Calculated properties

Formula  Symmetry  Case  Method  Remark  Result
(101) Zr5Fe4Rh surface  P4/mmm  12.4 Å slab  PBEsol  -  magnetic moment per atom 0.3 μB per atom
MgNi2In  P63/mmc  -  PET-OMat-S (machine-learned potential)  -  cell volume per atom 15 Å³/atom
(010) double perovskite La2NiTiO6 surface  -  5.5 Å slab  HSE06  -  conduction band minimum below the vacuum level 1.9 eV
Co2WGe2  Fmmm  -  HSE06  -  DOS within ~0.4 eV of EF 0.460 states/eV per atom; Hill shear modulus 62.89 GPa; Young's modulus (Voigt–Reuss–Hill average) 172.5 GPa; VRH Poisson's ratio 0.371; longitudinal wave velocity of the polycrystalline aggregate 5.204 km/s; polycrystalline shear wave velocity 2.354 km/s
Fe2Pt  Fd-3m  -  r2SCAN  -  DOS within ~0.4 eV of EF 0.474 states/eV per atom; spin polarization ratio near the Fermi energy -48.06 %; maximum local spin moment 2.848 μ_B
Ca3SiO4Br2  P-1  -  r2SCAN  -  me* 0.40 m_e
Mn3PtN  P-4m2  neutral helium at an interstitial site, 40-atom host supercell  PBEsol  -  largest atomic shift in the host crystal 0.392 Å
Sr2LaIr6Si6  Fmmm  -  r2SCAN  -  La–neighbour distance averaged over the 16 closest atoms 3.268 Å
α-tungsten monocarbide  -  magnesium-on-tungsten substitution, doped with 6.25% magnesium  MN12-L  -  DOS within ~0.4 eV of EF 0.269 states/eV per atom
USi3 (uranium trisilicide)  Pm-3m  -  HSE06  -  DOS within ~0.4 eV of EF 0.541 states/eV per atom
ZrInSeS  R3m  (11-20) surface, 5.4 Å film  optB86b-vdW  doubtful: it includes the strain energy of another functional's geometry  E_surf 0.7 J/m^2
RbLiCdS2  C2/m  neutral sulfur vacancy defect (5-fold site), 30-atom cell, μi = μi(pure element)  r2SCAN  -  defect formation energy 3.2 eV
(11-20) MnFe4Co surface  P3m1  7.3 Å slab  GAM  -  magnetic moment per atom 2.7 μB per atom
TaNbC  P3m1  vanadium-on-niobium substitution, doped with 11.1% vanadium  LAK  -  DOS within ~0.4 eV of EF 0.274 states/eV per atom
Co5Si  P4/mmm  -  HISS  -  calculated band gap 0.0 eV
In4BiSb3  I4mm  -  OFR2  -  cell volume per atom 29 Å³/atom
ScSbSe3  P21/m  -  LDA  doubtful: it includes the strain energy of another functional's geometry  ΔEf -1.0 eV/atom
(100) Hf2ZrO surface  Pnna  8.3 Å slab  SevenNet-l3i5 (machine-learned potential)  -  E_surf 1.2 J/m^2
Na2BeGeSe4  I-4  Si substituting for Ge, 1 in 4  r2SCAN  -  unit cell dimension a 6.546 Å; cell length c 8.961 Å; average distance from the dopant site to its 4 nearest neighbors 2.284 Å; atomic volume change ΔΩ/Ω0 -0.742 %
HfTi2Se6  P-31m  two-dimensional (2D) nanosheet, 1 ML  rVV10  -  DOS within ~0.2 eV of EF 0.305 states/eV per atom
(110) Au2Al surface  Cmc21  9.6 Å slab  AM05  -  work function Φ 4.3 eV
(100) Pd8CuIn2 surface  C2/m  6.7 Å slab  PBEsol  -  work function Φ 4.5 eV
Ta2Nb2C3  -  (11-20) film, about 8 Å thick (on the ordered crystal's own axes), with V for the outermost Ta  r2SCAN  -  magnetic moment per atom 0.2 μB per atom
YZrMo4  F-43m  neutral yttrium vacancy defect, 24-atom host supercell  rMS-RPBEl  -  DOS within ~0.4 eV of EF 1.047 states/eV per atom